DFT results

monoclinic Si2Te3 (C2) was studied in r2SCAN, where its theoretical min. direct gap equals 1.54 eV. Measurements on Si2Te3 (hexagonal, P-31c) find a band gap of 1.89 eV.

Within HSE06, FeHfTe (F-43m) is found to have a theoretical min. direct gap of 2.26 eV.

Within HSE06, monoclinic Se2S (C2) is found to have a theoretical min. direct gap of 2.25 eV.

tetragonal B4As3P (P-4m2) was studied in HSE06, where its theoretical min. direct gap equals 1.75 eV, its theoretical energy gap including spin-orbit interaction equals 1.56 eV, its mass density equals 4.75 g/cm3 and its decomposition energy ΔEd (compound minus competing phases) equals 30 meV/atom.